DFT results

SiH2Cl2 adsorbed on bare W-terminated WC(0001), coverage 1.14 per nm², intact
functional: r2SCAN+rVV10
remark: this method missed its lab check; at best metastable, as a reacted form is lower in r2SCAN+rVV10
adsorption energy, negative when adsorption is favourable: -2.99 eV

SiH3CH3 on CH3-covered, Si-terminated NbSi2(10-12) (CH3 coverage 7.8 nm⁻²), 1.53 nm² cell
functional: r2SCAN+rVV10//rev-vdW-DF2
remark: the same calculation in rev-vdW-DF2 missed its lab check on clean surfaces; the surface itself rearranges; may include a further rebuilding of the surface
surface binding energy of the adsorbate, E_b (negative if bound): -0.23 eV

C2H6 adsorbed on Ir(100)
functional: r2SCAN+rVV10//rev-vdW-DF2
remark: the same calculation in rev-vdW-DF2 missed its lab check
surface binding energy of the adsorbate, E_b (negative if bound): -0.40 eV
formation energy referenced to gas-phase CH4 and H2: 0.41 eV

acetic acid adsorbed on Cu(100), with half a layer of Cl in fourfold hollows (c(2×2)), coverage 0.99 per nm², intact
functional: vdW-DF2
remark: not checked against measurements
adsorption energy, negative when adsorption is favourable: -0.30 eV

H2O adsorbed on Al-terminated D023-ZrAl3(110)
functional: optB88-vdW//rev-vdW-DF2
remark: the same calculation in rev-vdW-DF2 missed its lab check
surface binding energy of the adsorbate, E_b (negative if bound): -0.58 eV

adsorbed H2 on RhAl(110) (mixed Al/Rh termination, Al precoverage 15.8 nm⁻²), 1.01 nm² cell
functional: rev-vdW-DF2
remark: this method missed its lab check on clean surfaces
surface binding energy of the adsorbate, E_b (negative if bound): -0.05 eV

Al(C2H5)3 adsorbed on the CH2CHCH2-precovered (2.2 nm⁻²), Al/Co-terminated CoAl(110) surface, 0.91 nm² cell
functional: rev-vdW-DF2
remark: this method missed its lab check on clean surfaces; an adsorbed state may be short-lived
surface binding energy of the adsorbate, E_b (negative if bound): -1.10 eV
coverage-induced change in adsorption energy from the clean surface (positive if weaker): 0.59 eV

dicobalt hexacarbonyl tert-butylacetylene adsorbed on hydroxylated β-Ga2O3(010), with 5.8 terminal OH and 5.8 bridging OH per nm², coverage 0.73 per nm², intact
functional: ωB97M-V//r2SCAN+rVV10
remark: not checked against measurements
adsorption energy, negative when adsorption is favourable: -1.00 eV